Simulation summary

HSE06 gives BaMgSn (space group P63/mmc) a computed band gap of 0.15 eV.